Q: What does PBE give for trigonal Zr$_{2}$TiS$_{6}$ (space group P$\bar{3}$m1, #164)?
A: The crystallographic density D$_{x}$ is 4.205 g/cm3, the nearest-neighbor distance averaged over all atoms is 2.527 Å, the lattice parameter along the a axis is 4.673 Å, the lattice parameter c is 8.827 Å and the mean first-shell distance ⟨R⟩ for the S site is 2.898 Å.

Q: What does r2SCAN+D3(BJ) give for trigonal SnSTe (space group P3m1, #156)?
A: The density of states within about 0.4 eV of the Fermi energy is 0.257 states/eV per atom.

Task: estimate the WC result for orthorhombic BaAg$_{2}$SnS$_{4}$ (space group I222, #23) (-0.5% biaxial strain parallel to (001)).
Answer: hole effective mass (harmonic mean over directions) 0.424 m_0

Task: estimate the PET-MAD-S 1.6 (machine-learned potential) result for orthorhombic Cu$_{2}$C (space group Pnnm, #58) (remark: doubtful: it relaxed to a cell whose proportions differ from the given one's by over 8%).
Answer: isotropic shear modulus μ (Hill approximation) 37.25 GPa, Young's modulus (Voigt–Reuss–Hill average) 104.1 GPa, Poisson's ratio (Hill) 0.397, longitudinal wave speed c$_{L}$ in a polycrystal 5.505 km s⁻¹, shear sound speed (polycrystalline) 2.275 km s⁻¹ and Θ$_{D}$ (elastic) 347.8 K